Calculated properties

α-cristobalite SiO2(101) with 4.9 single silanols per nm², band of the twist of CH2 bonded to C and O (the higher in wavenumber of 2 such; one mode per cell) at the reacting site after the step O-HfCl3* + glycol → O-HfCl2(OCH2CH2OH)* + HCl (earlier: HfCl4 binds at O-H and loses Cl as HCl), 1.6 nm² cell by DFT-PBEsol (remark: such values missed their lab check in r2SCAN+rVV10; another conformer than in r2SCAN+rVV10; the product may have lower forms) → band position (harmonic approximation) 1247 cm-1
baddeleyite (ZrO2), gold on the zirconium site (AuZr), spin magnetic moments of 1 and 0 μB in charge states -2 and -3, respectively, metastable in charge state -2 by DFT-HSE06 (remark: it has rearranged away from the named sites; the host also self-traps holes; such energies were too low in their lab check) → Eem for hole capture at q = -3 (vertical, if radiative) 1.31 eV, vertical optical ionization energy, hole to the valence band, initial charge state -2 4.64 eV
Mg3CdTe4 in P-43m, Re on Mg's site, an ordered alloy by r2SCAN+rVV10 with HSE06 band edges → ZPL position for electron capture by a center of charge +2 2.13 eV, lattice relaxation energy for electron capture by the +2 charge state 0.19 eV, mean phonon energy ħω for electron capture at q = +2 25 meV, lower bound to the Huang-Rhys S factor for electron capture at a centre in charge state +2 7.7, classical barrier height Eb for radiationless electron capture at defect charge +2 4.91 eV, PL band width W(300 K) for electron capture by the +2 state 0.24 eV
Si-H oxidation in SiH2(NH2)-H by aqueous HO2⁻ (H-rich nitride or polysilazane cluster model), explicit solvation by 3 extra H2O, etchant conc. 1 M, nonconcerted oxidation, alternate mechanism to the lowest found by PBE0-D3(BJ)/SMD//B3LYP-D4 (remark: this method missed its lab check; rough, as a constrained structure stands in for a saddle) → activation free energy at 25 °C (largest rise from the reactants or any earlier minimum) 72.8 kJ mol⁻¹
oxidation by aqueous H2SO5 of the Si-Si bond at a (100)-like SiF2-Si edge site of the H-terminated Si10 cage model of silicon, 3 extra explicit H2O, preassociated etchant at 1 mol/L, multistep oxidation by LC-ωPBE-D3(BJ)/SMD//B3LYP-D4 (remark: this method missed its lab check) → free energy of the pre-reaction complex with respect to the isolated reactants at 25 °C 28.3 kJ mol⁻¹, ΔG‡(TS1) vs. separated reactants (Si–O formation + H transfer, 25 °C) 71.4 kJ mol⁻¹, ΔG(separated reactants → intermediate adduct) at 25 °C 68.7 kJ mol⁻¹, ΔG(TS2) vs. separated reactants (Si–O formation, Si–Si and O–O scission, H transfer, 25 °C) 95.6 kJ mol⁻¹, product-complex free energy at 25 °C, referenced to the free reactants -496.1 kJ mol⁻¹
Mo3Al in Pm-3n, No. 223, cobalt on the molybdenum site (CoMo) by PBEsol on r2SCAN geometries → μ(Co) 0 μB
reaction H2O2* → 2 OH* on Ir(111) precovered with 2.5 Me-amd per nm², 1.61 nm² cell, Me-amd: N,N'-dimethylacetamidinate by harmonic transition-state theory on r2SCAN+rVV10//rev-vdW-DF2 (remark: the same calculation in rev-vdW-DF2 missed its lab check on clean surfaces' barriers) → log10(kf/s⁻¹) at 200 °C 10.8, log10(kf/s⁻¹) at 300 °C 11.0, log10(kf/s⁻¹) at 400 °C 11.1, log10 of the reverse reaction rate per site in s⁻¹ at unit coverages and 300 °C -10.2
Ni3Si in Pm-3m, No. 221, Pd solute, chemical potentials bounded by the elemental phases or spontaneous vacancy formation, competing compounds not considered by DFT-r2SCAN (remark: this method missed its lab check; this route is in doubt) → activation energy for Ni-vacancy-mediated diffusion at equilibrium under Ni-rich conditions, referenced to the most stable site 2.57 eV, equilibrium activation energy for diffusion by the Ni vacancy mechanism, relative to its most stable site (Si-rich limit) 1.99 eV
bond scission in adsorbed CH3CCH yielding CH2CCH* + H* on the Si/Ti-terminated (131) plane of the C54 polymorph of TiSi2 (Miller indices for a < b < c) by RPBE//rev-vdW-DF2 (remark: not checked against measurements) → reaction energy with each species adsorbed separately 0.50 eV
exchange reaction Si(CH3)2(OCH3)2(g) + Al(CH3)3(g) → Si(CH3)3(OCH3)(g) + Al(CH3O)(CH3)2(g) by transition-state theory with Eckart tunneling on ωB97M-V//ωB97X-D3(BJ) (remark: not checked against measurements) → common logarithm of the high-pressure limiting rate coefficient in cm³ molecule⁻¹ s⁻¹ at 100 °C -22.7, common logarithm of the high-pressure limiting rate coefficient in cm³ molecule⁻¹ s⁻¹ at 200 °C -21.4, common logarithm of the high-pressure limiting rate coefficient in cm³ molecule⁻¹ s⁻¹ at 300 °C -20.5, common logarithm of the high-pressure limiting rate coefficient in cm³ molecule⁻¹ s⁻¹ at 400 °C -19.8
amorphous HfO2 surface with F at an areal density of 6.7 atoms/nm², surface Hf atom (bonded to 6 O, and to F of the adsorbate; 4.0 Å below the adsorbate-free surface's top heavy atom) beside reacted ClF3 (split into ClF2 (on Hf) and F (on Hf)), coverage 0.84 × 10¹⁴ cm⁻² by PBEsol ΔSCF on r2SCAN+rVV10 geometries (remark: its lab check passed, but had no case like this; one small patch, and a learned potential made the glass; the surface is metastable, as it has a lower form; other products may be lower; less sure for a transition metal in a compound) → XPS chemical shift of Hf 4f7/2 from the substrate component 0.00 eV
pristine copper (100) substrate, C atom (in C2H6Al; bonded to 3 H and Al, and to Cu of the surface) of the adsorbed product of the step AlMe3 → AlMe2* + Me*, coverage 0.99 × 10¹⁴ cm⁻² by PBEsol ΔSCF on r2SCAN+rVV10 geometries (remark: not checked against measurements; the product may have lower forms) → vacuum-referenced C 1s BE shift (adsorbate-free substrate's work function added) from the vapor-phase AlMe3 value for C with bonds to 3 H and Al -1.43 eV
amorphous phase of LaAlO3, reaction La-O + CH3OH → La-OCH3 + H-O of one molecule with one La-O bond, reacting bond 2.37 Å, picked for a low product, attacked La CN(O) = 6, leaving O CN(La) = 4, angles to the bond 96°/115°/138° by r2SCAN+rVV10 (remark: a learned potential made the glass; other bonds change too; the molecule splits at another bond first; the attacked bond doesn't fully break) → reaction-energy zero-point correction ΔZPE (free gas and pristine glass as reference) 0.12 eV
thermal ALD of Ti5Si3 on Si/Ti-terminated Ti5Si3(0001) from Ti(CH3)2Cp2, then SiCl4, then H2, doses: 10 Pa for 2 s then 100 Pa for 10 s then 100 Pa for 10 s, with 5 s purges by a mean-field microkinetic model on RPBE//rev-vdW-DF2 (worse than guessing on published processes) (remark: this model missed its lab check; the model has no sink for the precursor's carbon, so any that stays limits growth; some by-products' volatility is assumed; no growth of Ti5Si3; that may be false, as this functional puts deposition too far uphill) → net growth per cycle (GPC) of Si at 200 °C 0.00 atoms/nm², net growth per cycle (GPC) of Ti at 200 °C -0.0087 atoms/nm², net growth per cycle (GPC) of Si at 300 °C -0.078 atoms/nm², net growth per cycle (GPC) of Ti at 300 °C -0.13 atoms/nm²
O vacancy close to the o-HfO2(100)/a-SiO2 heterointerface, 1.9 Å into the amorphous SiO2 from interface 1, at a site bonded to 2 Si, Fermi level at the VBM of orthorhombic HfO2, against O2 molecules by HISS (remark: one site in one model; the defect moves or rebonds away from this site; not converged with the cell's size; not checked against measurements) → defect formation energy E_f for q = +2 -0.52 eV
hydrogenated amorphous silicon carbide (SiC:H) with 42% H (modelled as Si40C44H60), reaction Si-H + CH3OH → Si-OCH3 + H2 of one molecule with one Si-H bond, at one 1.48 Å bond picked as typical, with the attacked Si bonded to 1 H, 1 C and 2 Si, and the leaving H to 1 Si, with the molecule beside it, before it reacts by r2SCAN+rVV10 (remark: the glass is a bond-switching model) → distance between the attacked Si and the leaving H 1.49 Å, distance between the attacked Si and the O of the molecule 4.06 Å, distance d(O–H) between the molecule's O and the H being transferred 0.97 Å, d(H_leaving–H_transferred) 2.59 Å
Ru(CH3CH(CH2)CH3)Cl(CO)3 adsorbed on a (110)-oriented RuAl substrate with a mixed Al/Ru terminating layer by r2SCAN+rVV10//rev-vdW-DF2 (remark: the same calculation in rev-vdW-DF2 missed its lab check; a ligand is bound by another atom than usual; the slab's lower magnetic state isn't used) → E_form (ref. Ru(s), CH4(g), H2O(g), HCl(g), H2(g)) 4.29 eV
rutile GeO2 in P42/mnm, No. 136, nickel on the germanium site (NiGe), charge -1, spin 1/2, about D2h symmetry, nucleus: Ge with 6 O at 1.81 to 1.92 Å, 3.43 Å from the atom with the most spin, mean of 4 alike by DD-PBE0 on HSE06 geometries (remark: the isotropic part lacks core polarization) → isotropic ⁷³Ge hyperfine constant -3.34 MHz, ⁷³Ge axial hyperfine parameter b (defined by A∥ = a + 2b) -0.27 MHz
tetragonal rutile SnO2, niobium-aluminum pair (NbSn–AlSn), charge +1, spin 1/2, about Cs symmetry, nucleus: Sn with 6 O at 2.05 to 2.10 Å, 4.63 Å from the atom with the most spin, mean of 2 alike by PBEsol on HSE06 geometries (remark: the isotropic part lacks core polarization) → isotropic component of the tin-119 hyperfine tensor 43.6 MHz, A_dip(¹¹⁹Sn) (A∥ = A_iso + 2A_dip) -0.39 MHz
otherwise H-passivated C(111) diamond surface, reaction B(CH3)3(g) → B(CH3)2* + CH3* (dissociative adsorption) at two neighbouring top atoms (bare C and bare C), slab model with a 0.88 nm² lateral cell by r2SCAN+rVV10 (remark: not checked against measurements; a structure isn't fully relaxed; its electronic state is in doubt) → adsorption energy before reaction (negative if bound) -0.42 eV, overall reaction energy, from the separated reactants to the product -2.25 eV
IrAl in Pm-3m, Cr on Al's site at the antiphase boundary on (110), with a shift of 1/2[1-11], after sliding sideways from the ideal structure by PBEsol on r2SCAN geometries (remark: not checked against measurements) → E_seg at the site nearest the fault plane, negative for binding 0.090 eV, segregation energy at the lowest-energy site near the fault (negative = bound) -0.120 eV
Ag diffusing along the Ir(111)/TiN(111) CSL interface (Ti termination), 16:13 coincidence cell, rotation angle 13.9°, TiN strained by 0.8% and 0.8% by DFT-PBEsol (remark: the same calculation in r2SCAN missed its lab check; an idealized interface; metastable, as the host can rebuild around the defect) → segregation energy relative to the most stable site in bulk Ir (negative = favourable) -0.36 eV
bare silicon (001) surface with a 2×1 reconstruction, gain peak (mostly the P-H stretch of PH2 bonded to Si) in the infrared difference spectrum (after less before, reacting groups only, field normal to the surface, 20 cm-1 line width) of the step PH3(g) → PH2* + H* (at the two atoms of one dimer (bare Si and bare C)), computational cell 2.4 nm² in area by r2SCAN+rVV10 (remark: not checked against measurements; the product may have lower forms) → integrated absorption intensity A gained per cell, as for one IR line of equal height 3.5 km/mol
a-Ta2O5 (4.7 OH/nm²), C atom (in C8H19N2Ta; bonded to N and 3 C) of the adsorbed product of the step O-H* + O-Ta(NtBu)(NEt2)2* → (O)2Ta(NtBu)(NEt2)* + HNEt2 (earlier: Ta(NtBu)(NEt2)3 binds at O-H and loses NEt2 as HNEt2), coverage 0.79 × 10¹⁴ cm⁻² by r2SCAN+rVV10 (remark: one small patch, and a learned potential made the glass; the surface is metastable, as it has a lower form; the product may have lower forms) → length of the C–N bond 1.44 Å, d(C–C) 1.53 Å, height along the surface normal, measured from the adsorbate-free slab's topmost heavy atom 1.4 Å